{"formula": "NF3 adsorbed on non-crystalline SiO2 after drying, with strained, exposed Si atoms and 1.4 free OH per square nanometre", "case": "coverage 0.69 per nm², reacted: split into NOF (with O from the surface, unbound) and 2 × F (on Si), 2 F-N bonds opened", "xc": "rev-vdW-DF2//r²SCAN+rVV10", "remark": "the same calculation in r2SCAN+rVV10 missed its lab check; one small patch, and a learned potential made the glass; the surface is metastable, as it has a lower form; other products may be lower", "reactive adsorption energy from the gas (negative if exothermic) [eV]": -5.13}
{"formula": "the gas-phase abstraction NbCl5 + CH3 → NbCl4 + CH3Cl", "xc": "ωB97X-D3(BJ)", "Nb-Cl distance (reacting bond in the first reactant) [Å]": 2.30, "Nb-Cl Mayer bond order (reacting bond in the first reactant)": 1.13, "Hirshfeld charge on the Nb in the first reactant [e]": 0.74}
{"formula": "the aqueous cleavage of the Si-N bond of Si(OH)3-NH2 (a cluster model of silicon nitride) by HF with acetic acid", "case": "3 further explicit waters, etchant at 1 mol/L, its parts already together, associative path", "xc": "ωB97M-V/C-PCM//B3LYP-D4", "remark": "this method missed its lab check", "Gibbs energy of the reactant complex relative to the separated reactants (25 °C) [kJ/mol]": -9.8, "Gibbs energy of the first transition state relative to the separated reactants (Si-F forms, 25 °C) [kJ/mol]": 1.5, "Gibbs energy of the intermediate relative to the separated reactants (adduct, 25 °C) [kJ/mol]": -45.9, "Gibbs energy of the second transition state relative to the separated reactants (Si-N breaks, 25 °C) [kJ/mol]": -29.6, "Gibbs energy of the product complex relative to the separated reactants (25 °C) [kJ/mol]": -75.7}
{"formula": "gas-phase reaction Ti(OMe)4 → TiH(OMe)3 + HCHO", "xc": "PBE0-D3(BJ)", "magnitude of the transition state's imaginary frequency [cm-1]": 125, "C-H distance in the transition state (breaking bond) [Å]": 2.027, "Ti-O distance in the transition state (breaking bond) [Å]": 2.764, "Ti-H distance in the transition state (forming bond) [Å]": 1.741}
{"formula": "Si(100)-(2×1), with one Cl on each dimer atom", "case": "surface Si atom (bonded to 3 Si, and to C of the adsorbate; 1.9 Å below the adsorbate-free surface's top heavy atom) beside reacted AlMe2(OiPr) (split into C4H10AlClO (with Cl from the slab, with no bond to the surface) and CH3 (on Si)), coverage 0.85 per nm²", "xc": "r²SCAN ΔSCF on r²SCAN+rVV10 geometries", "remark": "its lab check passed, but had no case like this; other products may be lower", "core-level Si 2p3/2 binding energy (from the vacuum level of the adsorbate-free surface, calibrated to one measured line) [eV]": 105.12, "core-level Si 2p3/2 binding-energy shift (relative to the substrate's own line) [eV]": 0.19, "initial-state part of the Si 2p3/2 shift (relative to the substrate's own line) [eV]": -0.02, "final-state (screening) part of the Si 2p3/2 shift (relative to the substrate's own line) [eV]": 0.21}
{"formula": "Re(0001) with 8.6 F per nm² on its terrace", "case": "etch step *ReF3 + *F → ReF4(g) (the Re is an adatom, and takes F from the terrace), 1.05 nm² cell", "xc": "r²SCAN+rVV10", "remark": "not checked against measurements", "activation barrier [eV]": 0.46, "reverse barrier (from the adsorbed products) [eV]": 0.63}
{"formula": "amorphous Si3N4 with 4.3 NH2 and 4.3 NH per nm²", "case": "reaction [C5H7O2]* + MoO2Br2 → Br* + [C5H7O2]MoO2Br at a full inhibitor layer of acetylacetone (enol) (bound by Hacac + NH2* → C5H7O2* + NH3; 3.4 per nm²), less one molecule per cell,, 1.16 nm² cell, gas at 10 Pa", "xc": "transition-state theory on HSE06-D3(BJ)//r²SCAN+rVV10", "remark": "not checked against measurements; its edge-sharing tetrahedra may be unusually reactive; one patch of a glass that a learned potential made; the slab has a lower form; with estimated vibrations", "log10 of the rate constant of the reaction from the adsorbed state in s⁻¹ (400 °C)": -7.2}
{"formula": "t-Hf0.5Zr0.5O2 (100) slab in vacuum (P42/nmc, 12 cation layers)", "case": "indices in the a, b, c = 3.6, 3.6, 5.2 Å setting, Hf/Zr alternating plane by plane, adsorbate-free", "xc": "one-shot HSE06 on r²SCAN+rVV10 orbitals and geometries", "remark": "this method missed its lab check; it may have no barrier to the lower form; only metastable; the k-mesh can miss a band edge", "ionisation energy (from the bulk band edge, face with the higher vacuum level) [eV]": 7.75, "ionisation energy (from the bulk band edge, face with the lower vacuum level) [eV]": 6.91}
{"formula": "polar orthorhombic (Pca21) Hf0.5Zr0.5O2 with uncompensated vacancies on 1.56% of the O sites", "case": "stress-free, one quasi-random Hf16Zr16O63 cell, single domain, axis 1 the long one and 3 along the polarization as counted from fluorite", "xc": "r2SCAN", "remark": "not checked against measurements", "piezoelectric constant d33 [pm/V]": -2.4, "piezoelectric constant d31 [pm/V]": -3.2, "piezoelectric constant d32 [pm/V]": -2.2, "piezoelectric constant d15 [pm/V]": -3.0, "piezoelectric constant d24 [pm/V]": 7.4, "piezoelectric constant d33,f of a clamped film (along c) [pm/V]": -4.04}
{"formula": "YAG (Y3Al5O12)", "sg": "Ia-3d", "case": "tungsten at the aluminum position, 16a site, CN = 6 (O), d_avg = 1.92 Å", "xc": "HSE06", "zero phonon line (hole capture at charge +1) [eV]": 3.40, "relaxation energy (hole capture at charge +1) [eV]": 1.05, "mean phonon energy (hole capture at charge +1) [meV]": 85, "lower bound on the Huang Rhys factor (hole capture at charge +1)": 12.3, "classical barrier to nonradiative capture (hole capture at charge +1) [eV]": 1.31, "emission peak if radiative (hole capture at charge +1) [eV]": 2.35}
{"formula": "(NH2 + H)/AlN(10-10) at full coverage (one NH2 atop each surface Al, one H atop each surface N)", "case": "band of the antisymmetric C-H stretch of CH3 bonded to Si (6 modes per cell) at the reacting site after the step N-H* + SiMe3(NMe2) → N-SiMe3* + HNMe2, slab model with a cell area of 0.9 nm²", "xc": "r²SCAN+rVV10", "remark": "the product may have lower forms", "mean length of the stretching bonds [Å]": 1.095, "Cartesian force constant between the bond's two atoms (along the bond) [eV/Å²]": 29.9}
{"formula": "the reaction H2* → 2 H* on Al/Ni-terminated NiAl(110) precovered with 7.5 Cl per nm²", "case": "0.94 nm² cell", "xc": "rev-vdW-DF2", "remark": "this method missed its lab check on clean surfaces' barriers", "activation barrier from the adsorbed reactant [eV]": 0.09, "reverse activation barrier from the separately adsorbed products [eV]": 0.54, "energy of the transition state relative to the gas-phase reactant [eV]": -0.11}
{"formula": "F_i in a-Ga-Zn-O (Ga:Zn = 5:1)", "case": "fluoride site in the -1 state, F–cation distances 1.95 Å (Ga) and 2.02 Å (Zn), E_F at the CB edge, ref. ½F2", "xc": "HSE06 (relaxed in HSE06)", "remark": "a learned potential made the glass; not checked against measurements; one site in one model", "formation energy (charge -1) [eV]": -3.89}
{"formula": "(10-10) surface of fluorinated wurtzite-type ZnO, 11.9 F atoms/nm²", "case": "ligand transfer F* + SOCl2 → Cl* + SOFCl, which hands Cl to a top Zn atom (originally bonded to 4 F and 1 O), in-plane supercell area: 1.34 nm2", "xc": "rev-vdW-DF2//r²SCAN+rVV10", "remark": "not checked against measurements; the surface is metastable, as it has a lower form", "adsorption energy before reaction (negative if bound) [eV]": -0.32, "reaction energy (from the separated reactants to the adsorbed products, before desorption) [eV]": 0.01, "reaction energy (from the separated reactants to the separated products, in the surface's lowest form found) [eV]": -0.53}
{"formula": "monoclinic InGaZnO4", "sg": "P2/m", "case": "mercury at the gallium position, Ga and Zn ordered in rows, charge 0, spin 1/2, about Cs symmetry, nucleus: O with 1 Hg at 2.09 Å and 3 In at 2.19 to 2.22 Å, 4.27 Å from the atom with the most spin", "xc": "DD-PBE0 on HSE06 geometries", "isotropic ¹⁷O hyperfine coupling a [MHz]": -32.1, "axial ¹⁷O hyperfine coupling b (A∥ = a + 2b) [MHz]": -25.6, "quadrupole coupling eQVzz/h of ¹⁷O [MHz]": -5.37, "net spin on the atom (in its Voronoi cell) [electrons]": 0.150}
{"formula": "fluorinated bixbyite Y2O3(111) with 3.1 F/nm²", "case": "reaction Y* + F* + HCl(g) → YCl* + HF(g) at a top Y atom (originally bonded to 3 O and 3 F), in-plane supercell area: 1.94 nm2", "xc": "r²SCAN+rVV10", "remark": "not checked against measurements", "reaction energy of the ligand's uptake [eV]": -0.01}